Within GLLB-SC, a nanosheet of thallium(I) selenide (Tl₂Se) is found to have a calculated band gap of 2.3 eV. Within GFN1-xTB (tight binding), Ga4NP2As in Amm2 (at 8 GPa) is found to have a mean atomic volume of 19 Å^3/atom. AlGa3O6 in R3 (-1.5% biaxial strain in the (0001) plane) was studied in PBE, where its a-axis length equals 4.926 Å, its c-axis lattice parameter equals 13.64 Å, its mass per unit volume equals 5.772 g/cm3, its mean distance to the closest neighbouring atom equals 1.911 Å, its minimum first-shell coordination distance d_min of O equals 1.881 Å and its longest O–neighbour distance in the first coordination sphere equals 2.115 Å. BaCu2PCl in I4mm was studied in PW91 (remark: doubtful: it includes the strain energy of another functional's geometry), where its formation energy equals -0.9 eV atom⁻¹. MnP-type nickel monosilicide in No. 62 (uniaxially strained by +2.4% along [001], zero transverse strain) was studied in PW91, where its D(E) averaged from about 0.2 eV below to about 0.2 eV above E_F equals 0.313 states/eV per atom, its strain energy equals 5.120 meV per atom and its uniaxial stress (tension positive) equals 5.145 GPa. A nanosheet of SnBiSbTe₄ (biaxial in-plane strain ε = +3%) was studied in HSE06@PBE, where its ionisation energy equals 5.4 eV. Within PBE, B2 YRh in Pm-3m (at 4 GPa) is found to have a calculated band gap of 0.0 eV. HfGeO4 in Cmmm (+5.4% shear strain between [001] and [100]) was studied in PBEsol, where its strain energy equals 16.38 meV per atom and its shear stress τ equals 8.768 GPa.